At the PBE0-D3(BJ) on r2SCAN+rVV10 geometries level, the reaction Si-O + HBr → Si-Br + H-O of one molecule with one Si-O bond in fluorosilicate glass (SiOF) with 7% F (modelled as Si36F8O68) (at one 1.62 Å bond picked for a low transition state, with the attacked Si bonded to 1 F and 3 O, and the leaving O to 2 Si at an angle of 133° to the bond) (remark: not checked against measurements; the glass is a bond-switching model) shows an energy of the pre-reaction complex relative to the gas-phase molecule and the bare glass of -0.37 eV.